Calculated properties

We ran r2SCAN meta-GGA on TmS2 (P21/c) (remark: 4f moments left out) and found that its magnetic moment per atom is 0.0 Bohr magnetons per atom.
When Na$_4$V$_2$O$_7$ (C2/c) is calculated with r2SCAN meta-GGA, the formation energy is -2.4 eV atom⁻¹. Experimentally, Na4V2O7 (phase not stated) has a formation enthalpy of -2917 kJ/mol (hexagonal).
We ran our DFT code (PBEsol) on SiC: 4H-SiC with 2 Al and 3 C added, and 2 Si removed, in charge state −1, structure bd415a and found that its energy difference ΔE with respect to the starting configuration is 0.66 eV.
When a 1.52-µm-thick (GeSi)(Si) layer doped at 2 × 10¹⁵ cm⁻³ is calculated with VASP (mBJ) (remark: an upper limit), the common logarithm of the tunnelling current at the onset of breakdown is -20 A/cm².
When H on the Si face of 3C-SiC(111) at +1% strain is calculated with VASP (HSE06), the IE is 6.40 eV and the electron affinity energy is 4.22 eV.
We ran r2SCAN meta-GGA on a BaNi$_4$Ge(110) slab (Cmmm) (non-spin-polarized) and found that its surface formation energy is 1.1 J/m².
When a marcasite-type nickel diantimonide(101) slab (non-spin-polarized) is calculated with r2SCAN+rVV10, the surface formation energy is 0.8 J/m².
We ran r2SCAN meta-GGA on BaPdH (Cmcm) and found that its formation energy is -0.5 eV atom⁻¹.
When Ca$_2$Ni$_4$Al$_9$Si$_5$ (P$\bar{3}$m1) is calculated with r2SCAN meta-GGA, the formation energy is -0.5 eV atom⁻¹.
When LaCoSi (P4/nmm) is calculated with r2SCAN meta-GGA, the formation energy is -0.6 eV atom⁻¹.
When (P, O)-codoped MoS$_2$ (10^18.5 and 10^16.6 cm⁻³, respectively) grown at 1100 °C with anion share 0.55 under a hydrogen partial pressure of 10^−4 bar and post-annealed at 600 °C is calculated with our DFT code (r2SCAN) (remark: hydrogen from H2 or its compound with the anion, whichever gives it the lower chemical potential), the log₁₀(p/cm⁻³) is 17.95, the acceptor energy level is 0.109 eV and the solute supersaturation Δμ is -0.304 eV.
We ran r2SCAN meta-GGA on Ru$_3$Ir$_3$Pt$_2$P$_4$ (P$\bar{4}$3m) and found that its formation energy is -0.5 eV atom⁻¹.
We ran HSE06 hybrid DFT on Na5Lu6AuS12 (C2) and found that its magnetic moment per atom is 0.0 Bohr magnetons per atom.
We ran HSE06, with the vacuum from r2SCAN+rVV10 on a defect chalcopyrite zinc aluminum telluride(110) slab and found that its HSE06 ionisation potential (IP) is 6.16 eV and its electron affinity (EA) from the HSE06 hybrid functional is 3.87 eV.
When α-quartz-type boron arsenate is calculated with r2SCAN meta-GGA, the volumetric mass density is 4.00 g/cc, the energy relative to competing phases is 30 meV/atom and the energy of cohesion is 5.20 eV atom⁻¹. Experimentally, it has a density of 4.004 g/cm³ (high-pressure trigonal, quartz type, calculated from X-ray cell).
When Cu2O, doped with 10^15 cm⁻³ Li, grown at 1100 °C with anion share 1 is calculated with VASP (PBEsol with hybrid band edges), the acceptor energy level is 0.145 eV, the log10 of the compensating charge concentration in cm⁻³ is 19.83, the log10 of the solubility limit in cm⁻³ is 21.17 and the solute supersaturation Δμ is -1.68 eV.